Computed values

r2SCAN run on VMoN2 [P63/mmc] finished: formation energy from the elements = -0.93 eV atom⁻¹
r2SCAN run on Li₂SrBi₂ [I4/mmm] finished: formation energy from the elements = -0.74 eV atom⁻¹
r2SCAN run on MgAl₂S₄ [I4̄] finished: formation energy from the elements = -1.39 eV atom⁻¹
r2SCAN+D4 run on HCl [P2₁3] finished: formation energy from the elements = -0.61 eV atom⁻¹